Calculations on ZnPd3Ca2As4 in P-4m2, no. 115 with r²SCAN yield an As 4p orbital occupancy per atom of 4.0 and a band center ε_4p − EF of occupied As states of -3.78 eV.
Calculations on Ni3YGe2 in C2/m, no. 12 with r²SCAN yield a Ge 4p orbital occupancy per atom of 3.2 and a band center ε_4p − EF of occupied Ge states of -3.69 eV.